Computed values

When the (001) surface of TiAl8 in I4/mmm (7.8 Å film) is calculated with GGA-PBEsol, the density of electronic states g(E) within roughly 0.2 eV on either side of the Fermi level is 0.635 states/eV per atom.

When SnCuDy in P6₃mc is calculated with TASK, the density of electronic states g(E) within roughly 0.2 eV on either side of the Fermi level is 1.519 states/eV per atom, the DOS spin polarization near E_F is -93.64 % and the maximum local spin moment is 4.749 Bohr magnetons.